DFT results

HISS predicts that an O vacancy with added NH near the interface of amorphous HfO2 on amorphous In2O3 (2.0 Å into the amorphous HfO2 from interface 1) (remark: one site in one model; a metastable level in HSE06; the passivant doesn't stay bonded at the defect; the defect moves or rebonds away from this site; a nearby site is lower; a lower state of another sort isn't counted; includes a wider rearrangement of the stack; the same calculation in HSE06 missed its lab check) has a transition level above valence band of amorphous In2O3 (+6/+5) of 2.13 eV.